r2SCAN + T-matrix gives lanthanum replacing carbon (La_C) in 4H-SiC (4H polytype, hexagonal (h) C site, charge +2, 1 unpaired electron, La relaxed off the site) (remark: not checked against measurements; the defect's scattering is probably a little low; a charged defect's resonance can depend on the cell's size; leaves out scattering by the defect's spin or reorientation) a lowest resonant phonon-scattering frequency (sharp or broad, from the scattering phase shifts) of 3.2 THz.